Crystal & System & Theory & Remark & Result \\
\hline
CN adsorbed on the Rh (211) facet & - & optB88-vdW//rev-vdW-DF2 & the same calculation in rev-vdW-DF2 missed its lab check & formation energy relative to CH$_4$(g), NH$_3$(g) and H$_2$(g) 1.23 eV \\
isolated neutral Cr–Nb atom pair & lowest electronic state found, relative to the separate atoms & scalar-relativistic Hartree-Fock & not checked against measurements & interatomic potential at 0.25 Å 10117.7 eV; interatomic potential at 0.3 Å 6724.7 eV; interatomic potential at 0.35 Å 4473.5 eV; interatomic potential at 0.4 Å 3106.0 eV; interatomic potential at 0.45 Å 2234.3 eV; interatomic potential at 0.5 Å 1638.9 eV \\